Calculated properties

Compound	Space group	Case	Method	Remark	Result
Mg₂CdCaSe₄	Cm, #8	(001) biaxial strain, ε_∥ = +3%, ε_⊥ = 0	SevenNet-l3i5 (machine-learned potential)	-	energy relative to the unstrained cell 14.31 meV/atom; mean in-plane stress, positive in tension 2.421 GPa
BaPbZr₂O₆	Amm2, #38	(001) biaxial strain, ε_∥ = +2.4%, ε_⊥ = 0	PBEsol	doubtful	energy relative to the unstrained cell 17.63 meV/atom
alpha-GaPO₄	-	(0001)-plane biaxial strain: +2%	PBE	-	energy relative to the unstrained cell 1.770 meV/atom; mean in-plane stress, positive in tension 1.300 GPa
NbSe₂	-	sheet, under an in-plane biaxial strain of -1.2%	PET-MAD-S 1.6 (machine-learned potential)	-	energy relative to the unstrained cell 3.000 meV/atom; mean in-plane stress, positive in tension -1.152 N/m
GeSi3	Pmn21	+1.5% biaxial strain in the (001) plane	LDA	-	energy relative to the unstrained cell 4.552 meV/atom; mean in-plane stress, positive in tension 2.357 GPa
MnNi₂Ge₂	Cmcm, #63	(100) biaxial strain, ε_∥ = -3%, ε_⊥ = 0	PET-MAD-S 1.6 (machine-learned potential)	doubtful	energy relative to the unstrained cell 23.04 meV/atom; mean in-plane stress, positive in tension -8.855 GPa
CdSnSb₂	R3m, #160	(0001)-plane biaxial strain: -1.5%	SevenNet-l3i5 (machine-learned potential)	-	energy relative to the unstrained cell 2.217 meV/atom; mean in-plane stress, positive in tension -0.657 GPa
ordered Sn₀.₂₅Ge₀.₇₅	P6̄m2, #187	(0001)-plane biaxial strain: +1%	PBEsol	-	energy relative to the unstrained cell 1.819 meV/atom; mean in-plane stress, positive in tension 1.258 GPa
Rh₂Co₄Ni	Imm2, #44	(100)-plane biaxial strain: -1.6%	PET-OMat-S (machine-learned potential)	-	energy relative to the unstrained cell 7.411 meV/atom; mean in-plane stress, positive in tension -6.360 GPa
B2 MgSc	-	uniaxially strained by -1.6% along [110]	PET-MAD-S 1.6 (machine-learned potential)	-	energy relative to the unstrained cell 1.441 meV/atom; uniaxial stress, positive in tension -1.217 GPa
Hf3Zr2N5	Immm	-4.5% uniaxial strain along [010], other dimensions held	PET-OMAD-S (machine-learned potential)	-	energy relative to the unstrained cell 49.14 meV/atom; uniaxial stress, positive in tension -33.06 GPa
ordered Cd₀.₂₅Zn₀.₅Hg₀.₂₅Se₀.₅Te₀.₅	Cmm2, #35	[010], [100] shear strain component = +6.75%	Stillinger-Weber (force field)	-	energy relative to the unstrained cell 7.693 meV/atom; shear stress 1.298 GPa
VRuO₄	Cmmm, #65	uniaxially strained by -1.2% along [001]	CHGNet 0.3.0 (machine-learned potential)	doubtful: it relaxed to a cell whose proportions differ from the given one's by over 8%	energy relative to the unstrained cell 0.732 meV/atom; uniaxial stress, positive in tension -1.606 GPa
MgSnO₃	R32, #155	uniaxially strained by -1.2% along [112̄0]	LDA	-	energy relative to the unstrained cell 1.158 meV/atom; uniaxial stress, positive in tension -2.746 GPa
alpha-Ti	P63/mmc	+2.4% biaxial strain in the (0001) plane	GFN1-xTB (tight binding)	-	energy relative to the unstrained cell 18.19 meV/atom; mean in-plane stress, positive in tension 5.598 GPa
ordered HfSSe₀.₅Te₀.₅	P3m1, #156	(0001)-plane biaxial strain: +2.4%	rev-vdW-DF2	-	energy relative to the unstrained cell 12.64 meV/atom; mean in-plane stress, positive in tension 3.370 GPa